Nb4AlB [P4/mcc, no. 124], neutral B(Al), 24-atom cell, chemical potentials of the pure elements by PBEsol => formation enthalpy 0.3 eV
MgAg3ZnGa [P2_1/m, no. 11], (100) face, 22.2 Å thick film by r2SCAN => surface energy σ 1.0 J m⁻²
RbAgH2Br4 [I222, no. 23] by HISS => calculated lowest direct bandgap 4.910 eV
LaZrGe [I4/mmm], neutral Zr vacancy, 30-atom cell, from the pure elements by PBEsol => formation enthalpy 1.6 eV
MgScGa [P-62m, no. 189], (10-10) face, 6.0 Å thick film by PBEsol => WF 3.3 eV
NiTaO4 [I4_1md, no. 109] by HISS => net spin moment 0.2 Bohr magnetons per atom
K3NaCu4S4 [C2/m, no. 12] by PET-MAD-S 1.6+D3(BJ) (machine-learned potential) => cell volume per atom 20 Å3/atom
ScZr3Sn2 [P-4m2] by LDA => mean density of states in a window of roughly ±0.4 eV centred on EF 0.913 states/eV per atom
SrLaAuSTe2 [Cmcm, no. 63], neutral Vac(S), 36-atom cell, chemical potentials of the pure elements by PBEsol => formation enthalpy 2.6 eV
NaCl-type neptunium monotelluride, (110) face, 4.3 Å thick film by r²SCAN+SOC => net spin moment 2.4 Bohr magnetons per atom
Sr2GaSbP [P2_1/m, no. 11], (010) face, 8.8 Å thick film by HSE06 => calculated lowest direct bandgap 1.233 eV
TbC3O6H3 [R3m, no. 160], neutral Vac(H), calculated in a cell of 26 atoms by r2SCAN (remark: doubtful: the cells may be in different spin or electronic states, so their differences needn't come from the stated change) => mean density of states in a window of roughly ±0.4 eV centred on EF 0.048 states/eV per atom, spin polarization around the Fermi energy -75.81 %